[r²SCAN+rVV10] SnO(001) (P4/nmm) on top of In2S3(001) (I41/amd): interfacial work of separation = 0.54 J m⁻², smallest cross-interface atomic separation = 2.96 angstrom, interface dipole potential step ΔV = -0.92 eV